Computed values

Au in Im-3m by PBEsol → a-axis lattice constant 3.243 Å
cubic zirconia by r²SCAN → calculated electronic band gap 4.00 eV [experimental value: band gap 5.8 eV (cubic fluorite, indirect)]
HfMoN2 in P-3m1, P-3m1 order with 25% unlike pairs by PBEsol → volume per atom 10.7 Å^3/atom
monoclinic HZO (HfZrO4) in No. 14 by PBEsol → calculated E_g (direct) 3.720 eV
monoclinic HfZr2TiO8 in No. 8 by PBEsol → reciprocal of the direction-averaged inverse hole effective mass 3.192 m0
alpha-MoB2 in P6/mmm, +2.25% shear strain between [0001] and [11-20] by MACE-MPA-0 (machine-learned potential) → E_strain 1.509 meV atom⁻¹, tangential stress 2.482 GPa
hexagonal Mg3Y2In3 in No. 187 by PBEsol → near-Fermi-level density of states (DOS, window half-width ≈ 0.2 eV) 0.652 states/eV per atom
orthorhombic CdZn6O7 in No. 44, +2.4% biaxial strain in (010), no Poisson relaxation by LDA (remark: doubtful: the gap is so narrow that the bands may be inverted) → reciprocal of the direction-averaged inverse hole effective mass 0.173 m0